DFT results

compound; symmetry; theory; E_form [eV per atom]
In2GeS; I-42d; r²SCAN+rVV10; -0.33